{"formula": "o-hafnium dioxide", "sg": "Pca21", "case": "Al_Hf-Sr_Hf pair", "xc": "HSE06 hybrid DFT", "remark": "the host may rearrange around Al_Hf–Sr_Hf(0)", "complex binding energy (isolated defects minus complex) for Al_Hf⁰ + Sr_Hf⁰ ⇌ (Al_Hf-Sr_Hf)⁰ [eV]": 1.26}